First-principles data

Task: estimate the r2SCAN result for tetragonal Al5Ni2Sc (I4/mmm, no. 139).
Answer: nearest neighbours (Ni–Al) 2.40 Å and nearest neighbours (Sc–Al) 2.82 Å